hydroxyl-covered monoclinic HfO2(-111) with OH densities of 2.3 nm⁻² (terminal) and 2.3 nm⁻² (bridging), N atom (in C4H13HfN2; bonded to 2 C and Hf, and to Hf of the surface) of the adsorbed product of the step O-Hf(NMe2)3* → O-HfH(NMe2)2* + MeN=CH2 (earlier: Hf(NMe2)4 binds at O-H and loses NMe2 as HNMe2), adsorption density 0.76 nm⁻² / r²SCAN on r²SCAN+rVV10 geometries (remark: the product may have lower forms) / Bader charge of N (ground state): -1.30 e / Bader charge of N (with the core hole, counting its charge): -1.21 e / adsorbate's gain of Bader electrons with the core hole (which overstates the charge transfer): 0.23
hydrogenated amorphous SiCN with 21 atomic percent hydrogen (simulated as Si46N32C26H28), one N2 molecule / r²SCAN+rVV10 (remark: not checked against measurements; the glass is a bond-switching model; for the intact gas, which may also react with the glass; may be too low, as a cell with no path isn't counted; in some cells the gas only turns or shifts at the saddle, or the gas is partly an ion, which semilocal DFT favours, or the top is approximate, as no saddle converged) / barrier to permeation (highest point of the easiest path through the glass, relative to the free gas, median over 4 cells): 2.02 eV / barrier to permeation with zero-point energy (highest point of the easiest path through the glass, relative to the free gas, median over 4 cells): 2.08 eV
diamond cubic elemental silicon, Tl on a lattice site, spin-polarized, total moment 1 μB at charge state 0 and 0 μB at charge state -1 / DD-r²SCAN (remark: such values missed their lab check) / vertical emission energy if radiative (electron capture at charge 0): 0.82 eV / vertical photoionization energy (hole release from charge 0): 0.33 eV
borophosphosilicate glass with a 3:2:14 molar ratio of boron to phosphorus to silicon (model composition Si28B6P4O75), one HF molecule, migration bottleneck in a single cell, within a ring of 5 Si, 1 B, 1 P and 7 O, nearest atom of the unperturbed glass 2.23 Å from the center, H–O the shortest contact at 1.66 Å / transition-state theory on r²SCAN+rVV10 (remark: not checked against measurements; the glass is a bond-switching model; may hold only below about 10^1 Pa; for the intact gas, which may also react with the glass; uncertain by an order of magnitude or more; a real film may be far more permeable) / log10 of the permeability in mol/(m s Pa) (that cell's, dilute gas, 25 °C): -13.3
reaction WO(Cp)* → W(Cp)* + O* on W(110) / rev-vdW-DF2 (remark: this method puts whole depositions too far uphill) / reaction energy (each species adsorbed separately): -0.11 eV
anatase polymorph of TiO2 with 1 La and 1 Sb incorporated substitutionally at Ti sites for every 8 formula units, most stable of the configurations tested, unstressed P1 structure, axes as in ideal anatase with a ≤ b, single-domain constant-strain values at 0 K / DFT (LDA) (remark: the same calculation in r2SCAN+rVV10 missed its lab check; the cell is polar, so this may be a frozen ferroelectric's response) / permittivity between fields of ±1 MV/cm (along b): 55.3 / polarization induced by 1 MV/cm (along b, in the stiffer sense): 4.52 μC/cm² / energy density stored at 1 MV/cm (along b, in the stiffer sense): 2.01 J/cm³ / polarization induced by 1 MV/cm (along b, in the softer sense): 5.09 μC/cm² / energy density stored at 1 MV/cm (along b, in the softer sense): 2.28 J/cm³
amorphous In-Zn-O with In:Zn = 1:3, O atom (bonded to 3 In and 1 Zn; 3.88 Å from the defect) at an O vacancy (charge 0; the missing O was bonded to 2 In and 2 Zn; nearest metals Zn at 1.5 Å, In at 1.9 Å, In at 2.4 Å, Zn at 2.6 Å and Zn at 3.0 Å) / HSE06 on r²SCAN geometries (remark: such values missed their lab check; a learned potential made the glass; it may ionize in a larger cell; includes a lasting rearrangement of the glass) / quadrupole coupling C_Q of ¹⁷O: 1.86 MHz
gas-phase dissociation Rh(acac)3 → Rh(acac)2 + acac, acac: acetylacetonato / r²SCAN-D4//ωB97X-D3(BJ) (remark: not checked against measurements) / bond dissociation energy at 0 K: 3.23 eV
amorphous InGaZnO4 cooled from the melt at 3 K/ps, O atom (bonded to 2 Ga and 1 Zn at 1.82 to 1.95 Å), defect-free quenched configuration #7 / LAK on r²SCAN geometries (remark: such values missed their lab check; a learned potential made the glass) / quadrupole coupling C_Q of ¹⁷O: 4.39 MHz
aqueous reaction of OH⁻ with [Al(OH)3-OSi(OH)3]⁻ (a cluster representing a silicate of Al) that breaks the Al–O bond, hydrolysis in 1 M etchant with 3 extra explicit solvent waters / PBE0-D3(BJ)/SMD//B3LYP-D4 (remark: this method missed its lab check; continuum solvation is poor at so high a charge; includes the metal's uptake of water; the metal may hold too few waters; forms with a further bridge, which can be much lower, were left out) / Gibbs energy of the reactant complex relative to the separated reactants (25 °C): -2.2 kJ/mol / Gibbs energy of the transition state relative to the separated reactants (Al-O breaks, 25 °C): 43.1 kJ/mol / Gibbs energy of the product complex relative to the separated reactants (25 °C): 14.8 kJ/mol
N on O's site in amorphous In-Ga-Zn oxide (In:Ga:Zn = 2:1:3), at an O site originally bonded to Zn at 1.94 Å, Zn at 1.97 Å, In at 2.12 Å, In at 2.27 Å, Fermi level at the conduction band minimum, against ½N2 and ½O2 / DFT (r2SCAN) (remark: a learned potential made the glass; not checked against measurements, and a related check on crystals missed; one site in one model) / formation energy (charge +1): 5.58 eV / formation energy (charge -1): 4.26 eV
glassy Nb2O5, reaction Nb-O + H2O → Nb-OH + H-O of one molecule with one Nb-O bond, product structure from scission of a representative 1.91 Å bond in a 151° Nb–O–Nb bridge, target Nb originally bound to 5 O, departing O to 2 Nb / r²SCAN+rVV10 (remark: a learned potential made the glass; other bonds change too; the attacked bond doesn't fully break) / distance from the attacked Nb to the leaving O: 2.15 Å / distance from the attacked Nb to the molecule's O: 2.08 Å / distance from the molecule's O to the transferred H: 3.09 Å / distance from the leaving O to the transferred H: 0.98 Å
monoclinic (P21/c) HfO2 with Y on 6.25% of the cation sites and compensating vacancies on 1.56% of the O sites, stress-free, one quasi-random Hf30Y2O63 cell / DFT-PBEsol / shortest edge of the pseudocubic cell: 5.117 Å / middle edge of the pseudocubic cell: 5.193 Å / longest edge of the pseudocubic cell: 5.285 Å
cubic cobalt monoaluminide (Pm-3m, #221), substrate-free layer, 2.96 nm thick, parallel to the (100) plane, conduction along [010] at 300 K, decomposed by atomic-sphere projection, 21 layers of atoms, each face ending in aluminum / DFT-PBEsol / share of the ballistic conductance (layer 7 from the top, Al): 0.3 % / share of the ballistic conductance (layer 8 from the top, Co): 8.0 % / share of the ballistic conductance (layer 9 from the top, Al): 0.3 % / share of the ballistic conductance (layer 10 from the top, Co): 7.7 % / share of the ballistic conductance (layer 11 from the top, Al): 0.3 %
gas-phase reaction SiI3OCH(CH3)2 → SiI2OCH(CH3)2 + I / ωB97M-V//PBE0-D3(BJ) (remark: not checked against measurements) / reaction enthalpy at 298 K: 285.4 kJ/mol
H-passivated AlN(000-1), reaction Ga(C2H5)3(g) + H* → Ga(C2H5)2* + C2H6(g) (exchange with a surface group; the molecule's C atom bonds to the surface group's H atom, and the rest of the molecule stays on the surface) at a surface N atom, 0.75 ML H coverage, 1.00 nm² surface cell / r²SCAN+rVV10 (remark: not checked against measurements) / adsorption energy before reaction (negative if bound): -1.82 eV / reaction energy (from the separated reactants to the separated products): -1.17 eV / reaction energy (from the separated reactants to the adsorbed products, before desorption): -1.46 eV / desorption energy of the gaseous product: 0.30 eV